PBEsol predicts that a 2D sheet of titanium tin sulfide (TiSnS₄) has an average DOS within approximately ±0.2 eV of the Fermi level of 0.130 states/eV per atom. r²SCAN predicts that the Co-Fe compound CoFe (R-3m) has an average DOS within approximately ±0.2 eV of the Fermi level of 0.732 states/eV per atom, an average vF of 3.650 10⁵ m/s, a spin polarization near EF of -66.70 % and a largest local magnetic moment (spin contribution) of 2.714 Bohr magnetons. Experiment gives CoFe (Pm-3m) an ordered moment of 2.9 μB (for Fe, ordered alloy, neutron diffraction and magnetometer). rev-vdW-DF2 predicts that manganese iron selenide (MnFeSe₂) (P-4m2) (under biaxial strain of -1.2% in the (001) plane) has an average DOS within approximately ±0.2 eV of the Fermi level of 0.794 states/eV per atom, an average vF of 2.552 10⁵ m/s, a spin polarization near EF of 9.12 %, a largest local magnetic moment (spin contribution) of 1.725 Bohr magnetons, an E(ε) − E(0) of 2.802 meV atom⁻¹ and a half-trace of the in-plane stress tensor (compression negative) of -2.284 GPa. LDA gives a 2D sheet of molybdenum ditelluride (remark: doubtful) an average DOS within approximately ±0.2 eV of the Fermi level of 0.204 states/eV per atom. PBEsol gives HfZrTiN3 (P3m1) (+3% biaxial strain in the (0001) plane) (remark: doubtful: the k-mesh, or the interpolation on it, may be too coarse) an average DOS within approximately ±0.2 eV of the Fermi level of 0.354 states/eV per atom. r2SCAN+rVV10 gives a 2D sheet of NbWS₂Se₂ (in-plane strain: +0.75%, biaxial) an average DOS within approximately ±0.2 eV of the Fermi level of 0.451 states/eV per atom. LDA predicts that Pt2Ni2GeSi3 (Pm) (+2% biaxial strain in the (010) plane, other dimensions held) has an average DOS within approximately ±0.2 eV of the Fermi level of 0.365 states/eV per atom. RPBE gives ZrHfMo2Si4 (Pmm2) an average DOS within approximately ±0.2 eV of the Fermi level of 0.547 states/eV per atom. PW91 gives Pt₂Pd₂GeSi₃ (Pm) an average DOS within approximately ±0.2 eV of the Fermi level of 0.262 states/eV per atom. PBEsol predicts that B82 Ni₂In (at a pressure of 8 GPa) has an average DOS within approximately ±0.2 eV of the Fermi level of 0.639 states/eV per atom. WC predicts that a 2D sheet of HfZrSe₂Te₂ (remark: doubtful) has an average DOS within approximately ±0.2 eV of the Fermi level of 0.147 states/eV per atom. PBE predicts that iron palladium (Pm-3m) (remark: not the ground state) has an average DOS within approximately ±0.2 eV of the Fermi level of 1.382 states/eV per atom, an average vF of 2.914 10⁵ m/s, a spin polarization near EF of -82.97 % and a largest local magnetic moment (spin contribution) of 2.997 Bohr magnetons. Experimentally, FePd (CuAuI type, P4/mmm) has an ordered moment of 2.85 μB (for Fe). AM05 gives the Ir-Ag-Cu-In compound IrAgCuIn (Pmmm) an average DOS within approximately ±0.2 eV of the Fermi level of 0.273 states/eV per atom and an average vF of 6.802 10⁵ m/s. WC gives the Co-Fe compound Co₃Fe (R-3m) an average DOS within approximately ±0.2 eV of the Fermi level of 1.140 states/eV per atom, an average vF of 2.915 10⁵ m/s, a spin polarization near EF of -43.67 % and a largest local magnetic moment (spin contribution) of 2.212 Bohr magnetons. AM05 predicts that L21 MnCo₂Ge has an average DOS within approximately ±0.2 eV of the Fermi level of 0.316 states/eV per atom, an average vF of 5.101 10⁵ m/s, a spin polarization near EF of 92.88 % and a largest local magnetic moment (spin contribution) of 2.977 Bohr magnetons. When MnCo2Ge (Fm-3m) is measured, the ordered moment is 3.61 μB (for Mn, spin moment, neutron scattering). PBE gives C15 erbium dialuminide (remark: doubtful) an average DOS within approximately ±0.2 eV of the Fermi level of 1.943 states/eV per atom and a spin polarization near EF of -70.68 %.